(001) Mo2GaB2 surface (space group I-4m2) by r²SCAN → workfunction 4.03 eV
CoNi3Al4 (space group Im-3m), neutral vacancy on the Co sublattice (V_Co), Co-rich conditions by r²SCAN → E_f 0.84 eV
NiCo4Te4 (space group P-1) by r²SCAN → V/N 18.9 A^3/atom
As9S7 (space group P1) by r²SCAN+rVV10 → G-modulus 7 GPa, Young's modulus 17 GPa
Sb2O3 (space group P-3m1) by r²SCAN+rVV10 → formation enthalpy -1.40 eV per atom [measured: Sb2O3 (phase not stated): formation enthalpy -690.2 kJ/mol (298 K)]
half-Heusler NbCoGe by r²SCAN → formation enthalpy -0.52 eV per atom
Y6Ir2O (space group P21/c) by r²SCAN → elongation of the equilibrium morphology 1.01, equilibrium crystal shape (ECS) flatness 1.1, percentage area of the main crystallographic form in the equilibrium habit 15 %, area-averaged γ of the equilibrium crystal shape (ECS) 1.13 J/m2, formation energy ΔEf for a 5 nm crystallite -1.013 eV per atom, sphericity of the Wulff shape 0.95
Al7TiV7BO28 (space group P1) by HSE → mass density 3.56 g/cm³, decomposition energy (negative if stable) 90 meV per atom